{"formula": "(2×2)-O_hcp/Ru(0001) at θ_O = 0.25", "case": "Cl atom (in a molecule with no bond to the surface; bonded to 2 F) of intact adsorbed ClF3, coverage 0.99 per nm²", "xc": "PBEsol ΔSCF on r²SCAN+rVV10 geometries", "remark": "its lab check passed, but had no case like this; partly dissociated, with a bond stretched by over 18%; at best metastable, as a reacted form is lower; a charge-transfer final state, so the main line may lie higher", "binding energy Eb of the chlorine 2p3/2 level with respect to the Fermi energy after calibration to one experimental line [eV]": 200.89}